First-principles data

1. amorphous InGaZnO4 of low density (5.53 g/cm³), O atom (bonded to 2 In and 2 Ga at 1.89 to 2.30 Å), defect-free, quenched sample 7: HSE06 on r²SCAN geometries (remark: such values missed their lab check; a learned potential made the glass) quadrupole coupling C_Q of ¹⁷O 3.37 MHz